DFT results

ωB97M-V//ωB97X-D3(BJ) predicts that the dissociation of SnH(OH)3⁺ into SnH(OH)2 and OH⁺ in the gas phase (remark: not checked against measurements) has a dissociation energy at 0 K of 6.51 eV. ωB97M-V//ωB97X-D3(BJ) gives the gas-phase dissociation NEt2⁺ (rearranged) → CH3CHNCH2CH3 + H⁺ (parent molecule: diethylaminyl radical) (remark: not checked against measurements) a dissociation energy at 0 K of 9.63 eV. ωB97M-V//ωB97X-D3(BJ) gives removal of one neutral hydrogen atom from gaseous AlH(CF3)⁻ to leave Al(CF3)⁻ (remark: not checked against measurements) a dissociation energy at 0 K of 3.12 eV. ωB97M-V//ωB97X-D3(BJ) predicts that the gas-phase fragmentation of AuF3⁺ to F⁺ and neutral AuF2 (remark: not checked against measurements) has a dissociation energy at 0 K of 6.45 eV. ωB97M-V//ωB97X-D3(BJ) gives the gas-phase dissociation ZnCl2(NH3)⁻ → ZnCl(NH3)⁻ (as loosely held pieces) + Cl (remark: not checked against measurements) a dissociation energy at 0 K of 3.30 eV. ωB97M-V//ωB97X-D3(BJ) predicts that the gas-phase dissociation c-C4H2F4⁻ → C4HF4⁻ (SMILES FC1(F)[C]=CC1(F)F) + H (parent molecule: 3,3,4,4-tetrafluorocyclobutene) (remark: not checked against measurements) has a dissociation energy at 0 K of 2.30 eV. ωB97M-V//ωB97X-D3(BJ) predicts that O⁺ formation from AsO⁺ by As loss in the gas phase (remark: not checked against measurements) has a dissociation energy at 0 K of 10.31 eV. ωB97M-V//ωB97X-D3(BJ) gives Sb(SH)3⁻(g) → Sb(SH)2(g) + SH⁻(g) (remark: not checked against measurements) a dissociation energy at 0 K of 1.39 eV.